First-principles data

ScVSi$_{4}$ (space group F222) by PET-OMat-S (machine-learned potential) -> atomic volume 14.5 Å^3/atom
GeSiO$_{4}$ (space group Pmn2$_{1}$), (100) facet, 8.4 Å thick by PBE+D3(BJ) (remark: doubtful: it includes the strain energy of another functional's geometry) -> surface energy γ 2.37 J/m²
Hf2Ti2C3N (space group R-3m), (11-20) surface, 7.9 Å film by LDA -> computed bandgap energy 0.00 eV
wurtzite aluminum arsenide, (11$\bar{2}$0) facet, 8.1 Å thick by PET-OMat-S (machine-learned potential) -> surface energy γ 0.63 J/m²
IrPd$_{2}$NiGe$_{2}$ (space group P$\bar{4}$m2), neutral point defect Ge$_\text{Ir}$, 24 atoms per supercell, pure elements as reference by MACE-MPA-0 (machine-learned potential) -> formation energy E$_{f}$ 1.09 eV
PdAuSn8 (space group C222) by PBE -> mean density of states in a window of roughly ±0.4 eV centred on E$_{F}$ 0.452 states/eV per atom, ΔH$_{mix}$ relative to AuSn$_{4}$ (Ccce) and PdSn$_{4}$ (Ccce) 0.549 meV per atom
ZrPtS$_{2}$Se$_{2}$ (space group Pm), 2D sheet, 2 ML by MACE-MPA-0+D3(BJ) (machine-learned potential) -> cleaving energy 0.59 J/m²
WMoSSe$_{3}$ (space group Cm), neutral point defect W$_\text{Mo}$ (next to 3 S and 3 Se), calculated in a cell of 24 atoms by r²SCAN+D3(BJ) -> computed widest band gap in the vicinity of the Fermi level 0.937 eV, computed electronic gap between occupied and empty levels 0.937 eV
Cd$_{6}$S$_{5}$Se (space group P1) by r2SCAN -> atomic volume 26.0 Å^3/atom
InAlSb$_{2}$ (space group R3m), point defect Pb$_\text{In}$, 1 in every 7 substituted by PET-OMat-S (machine-learned potential) -> substitution energy E$_{sub}$ 0.77 eV
GeSb$_{2}$Se$_{4}$ (space group R3m) by HSE06 (remark: doubtful) -> computed E$_{g}$^dir 0.342 eV
PdNiSi$_{4}$ (space group R$\bar{3}$m), (11$\bar{2}$0) facet, 3.9 Å thick by r2SCAN -> work function φ 4.42 eV